{"compound": "La₃Ru₂Zn₄", "space_group": "C2/m, No. 12", "method": "r2SCAN+SOC", "DOS within ~0.2 eV of EF [states/eV per atom]": 0.541}